DFT results

According to r2SCAN on r2SCAN+rVV10 geometries, a freestanding (101)-oriented tetragonal Hf$_{0.5}$Zr$_{0.5}$O$_{2}$ (P42/nmc) thin film with a thickness of 6 cation layers (indexed on a 3.6 × 3.6 × 5.2 Å cell, Hf and Zr in alternate planes, bare, doped with 2 La for Hf and 1 O vacancy per 45 Å² cell, dopants in the outermost cation layer) (remark: not checked against measurements; the doped film is only metastable) has a ΔE$_{sol}$(La) (hex. La$_{2}$O$_{3}$ in, monoclinic HfO$_{2}$ out) of -1.107 eV per La and a change in vacuum-level discontinuity on dopant incorporation (surface near the dopants minus remote surface) of -0.44 eV.
According to LDA on r2SCAN+rVV10 geometries, an isolated slab with 6 metal-atom layers built from bulk P21/c HfO$_{2}$ in the (001) orientation (2×1 cell, bare, doped with 1 La for Hf and 1 interstitial H per 53 Å² cell, dopants in the second cation layer) (remark: not checked against measurements; includes a lasting rearrangement of the host; includes a move of the H to the surface) has an energy to dissolve hexagonal La$_{2}$O$_{3}$ along with H$_{2}$O in the host and precipitate monoclinic HfO$_{2}$ of -0.014 eV per La and a change in vacuum-level discontinuity on dopant incorporation (surface near the dopants minus remote surface) of -0.23 eV.